| Formula | System | Functional | Remark | Passivation reaction energy (negative if exothermic) exchanging atoms with H2 molecules and O2 molecules (Fermi level at mid-gap of 4H-SiC) [eV] | Passivation reaction energy (negative if exothermic) from H2O (Fermi level at mid-gap of 4H-SiC) [eV] |
|---|---|---|---|---|---|
| an O vacancy with added H and OH near the interface of SiO2 on the polar faces of 4H-SiC | 0.7 Å into the amorphous SiO2 from interface 2, the C face, (000-1), of 4H-SiC against SiO2 | r²SCAN | one site in one model; a lower structure may be missing; its depth differs with its charge; not checked against measurements | -5.50 | -3.02 |